First-principles data

[r2SCAN] GaB4As5 [Cm], Zn substituting for Ga, 1 in 5: lattice constant a = 6.075 Å, lattice constant b = 17.61 Å, lattice constant c = 3.450 Å, mean distance from the doped site to its 4 nearest neighbours = 2.347 Å, change in volume per atom = -0.462 %
[r2SCAN] MgZn₃S₃Te [P3m1]: lattice constant a = 3.992 Å, lattice constant c = 26.07 Å
[r2SCAN] V₂CrB₆ [P6/mmm], niobium incorporated on the vanadium sublattice (Nb_V), 1 in every 12 substituted: lattice constant a = 5.168 Å, lattice constant c = 3.061 Å, mean distance from the doped site to its 12 nearest neighbours = 2.348 Å, change in volume per atom = 1.312 %
[r2SCAN] ZrMnGa₅ [P4/mmm]: lattice constant a = 4.086 Å, lattice constant c = 6.955 Å
[r2SCAN] Ga₆P₂As₃Sb [Pmm2]: lattice constant a = 4.013 Å, lattice constant b = 12.05 Å, lattice constant c = 5.651 Å
[r2SCAN] CuPS₃ [P4₂/mnm], selenium incorporated on the sulfur sublattice (SeS) (2-fold site), 1 in every 24 substituted: lattice constant a = 5.326 Å, lattice constant c = 14.94 Å, mean distance from the doped site to its 2 nearest neighbours = 2.274 Å, change in volume per atom = 0.512 %
[r2SCAN] half-Heusler NaCdAs: lattice constant a = 6.551 Å
[HSE06] CsVCl₆ [C2/m]: lattice constant a = 10.88 Å, lattice constant b = 7.336 Å, lattice constant c = 8.161 Å, density = 2.470 g/cm³, mean distance to the nearest neighbour = 2.426 Å, mean distance from V to its 6 nearest neighbours = 2.247 Å
[r2SCAN] Cd₄Zn₃S₄Se₃ [R3m], bromine incorporated on the sulfur sublattice (BrS) (site 3 of 4), 1 in every 12 substituted: lattice constant a = 4.099 Å, lattice constant c = 71.20 Å, mean distance from the doped site to its 4 nearest neighbours = 2.799 Å, change in volume per atom = 1.902 %
[r2SCAN] Sn₃Si₃CGe₅ [Cm]: lattice constant a = 13.21 Å, lattice constant b = 3.994 Å, lattice constant c = 11.31 Å
[PBEsol] BaH₂I₂O₇ [C2/c], bromine incorporated on the oxygen sublattice (BrO) (site 4 of 4), 1 in every 14 substituted: lattice constant a = 14.00 Å, lattice constant b = 7.797 Å, lattice constant c = 10.09 Å, mean distance from the doped site to its nearest neighbour = 2.378 Å, change in volume per atom = 7.832 %
[r2SCAN] Ti3Cr2Si3 [P63/mcm], Hf substituting for Ti, 1 in 12: lattice constant a = 7.223 Å, lattice constant c = 4.819 Å, mean distance from the doped site to its 15 nearest neighbours = 2.908 Å, change in volume per atom = 1.075 %
[r2SCAN] Cu₃AsSe₄ [I-42m], germanium incorporated on the copper sublattice (GeCu) (site 2 of 2), 1 in every 12 substituted: lattice constant a = 5.586 Å, lattice constant c = 11.31 Å, mean distance from the doped site to its 4 nearest neighbours = 2.403 Å, change in volume per atom = 2.986 %
[r2SCAN] LiCu₂SbSe₄ [I-42m], magnesium incorporated on the antimony sublattice (MgSb), 1 in every 4 substituted: lattice constant a = 5.688 Å, lattice constant c = 11.47 Å, mean distance from the doped site to its 4 nearest neighbours = 2.548 Å, change in volume per atom = -1.317 %
[PBEsol] Fe3Se4 [R-3]: lattice constant a = 9.015 Å, lattice constant c = 10.16 Å
[r2SCAN] NbPtB [Cmcm]: lattice constant a = 3.455 Å, lattice constant b = 13.99 Å, lattice constant c = 3.146 Å
[HSE06] stannite CuZn₂InS₄: lattice constant a = 5.486 Å, lattice constant c = 11.02 Å
[r2SCAN] Ti₆Ni₇Al₁₆ [Fm-3m], germanium incorporated on the aluminum sublattice (GeAl) (12-fold site), 1 in every 16 substituted: lattice constant a = 11.72 Å, mean distance from the doped site to its 12 nearest neighbours = 2.681 Å, change in volume per atom = -0.245 %
[r2SCAN] Ti₃Mo₃Ru₇ [R3m]: lattice constant a = 5.058 Å, lattice constant c = 26.46 Å
[r2SCAN] Ba₂CuO₂ClBr [Fmm2]: lattice constant a = 5.809 Å, lattice constant b = 5.811 Å, lattice constant c = 17.50 Å, density = 5.461 g/cm³, mean distance to the nearest neighbour = 2.563 Å, mean distance from Cl to its 5 nearest neighbours = 3.106 Å
[r2SCAN] Zr₆PtIn [Pm-3]: lattice constant a = 5.534 Å
[HSE06] InSeO₃F [P2₁/m], arsenic incorporated on the oxygen sublattice (AsO) (2-fold site), 1 in every 12 substituted: lattice constant a = 4.294 Å, lattice constant b = 6.833 Å, lattice constant c = 6.547 Å, mean distance from the doped site to its nearest neighbour = 2.376 Å, change in volume per atom = 6.070 %
[HSE06] wurtzite ZnO [P63mc], Te substituting for Zn, 1 in 18: lattice constant a = 3.279 Å, lattice constant c = 5.320 Å, mean distance from the doped site to its 4 nearest neighbours = 2.324 Å, change in volume per atom = 3.482 %
[r2SCAN] V3W2Al [P4/mmm], Ge substituting for Al, 1 in 4: lattice constant a = 3.130 Å, lattice constant c = 8.788 Å, mean distance from the doped site to its 14 nearest neighbours = 2.815 Å, change in volume per atom = -0.420 %
[r2SCAN+D3(BJ)] Hf₄ZrS₆Se₄ [P3m1]: lattice constant a = 3.685 Å, lattice constant c = 30.04 Å
[r2SCAN+D3(BJ)] In₂Se₅ [P1], bismuth incorporated on the selenium sublattice (BiSe) (site 4 of 5), 1 in every 20 substituted: lattice constant a = 4.080 Å, lattice constant b = 7.998 Å, lattice constant c = 12.42 Å, mean distance from the doped site to its 2 nearest neighbours = 2.794 Å, change in volume per atom = 0.348 %
[r2SCAN] Sr₄AuZn₃ [Pmm2], palladium incorporated on the gold sublattice (PdAu), 1 in every 4 substituted: lattice constant a = 4.556 Å, lattice constant b = 4.591 Å, lattice constant c = 11.75 Å, mean distance from the doped site to its 2 nearest neighbours = 2.581 Å, change in volume per atom = -0.436 %
[r2SCAN] MnGa₂O₄ [I-4], aluminum incorporated on the gallium sublattice (AlGa) (site 2 of 2), 1 in every 10 substituted: lattice constant a = 4.728 Å, lattice constant c = 8.381 Å, mean distance from the doped site to its 4 nearest neighbours = 1.758 Å, change in volume per atom = -0.779 %
[r2SCAN] chalcopyrite CdSnP2 [I-42d], Te substituting for Sn, 1 in 8: lattice constant a = 5.953 Å, lattice constant c = 11.69 Å, mean distance from the doped site to its 4 nearest neighbours = 2.690 Å, change in volume per atom = 1.468 %
[r2SCAN] RhCu₅Al₆ [Cmmm]: lattice constant a = 4.192 Å, lattice constant b = 12.59 Å, lattice constant c = 5.891 Å, density = 6.224 g/cm³, mean distance to the nearest neighbour = 2.541 Å, shortest distance between two atoms = 2.531 Å
[r2SCAN] Co₃PdNi₄ [Pmm2], gold incorporated on the palladium sublattice (AuPd), 1 in every 4 substituted: lattice constant a = 2.524 Å, lattice constant b = 3.502 Å, lattice constant c = 10.23 Å, mean distance from the doped site to its 12 nearest neighbours = 2.625 Å, change in volume per atom = 0.724 %
[r2SCAN] V2GaC [P63/mmc]: lattice constant a = 2.919 Å, lattice constant c = 12.77 Å [observed: a = 2.93, c = 12.84 Å (MAX phase)]